Crystal, System, Theory, CQ(¹¹B) [MHz], Quadrupole asymmetry parameter, net unpaired spin inside the atomic Voronoi polyhedron [electrons], p-orbital spin population in the atom's PAW sphere [electrons]
hexagonal BN, "pair made of a N-on-B antisite and a B monovacancy, at the measured lattice, charge +1, spin 1, about C2v symmetry, nucleus: B with 3 N at 1.42 to 1.44 Å, 2.5 Å from the atom with the most spin, mean of 2 alike", HSE06, 3.59, 0.22, 0.021, 0.008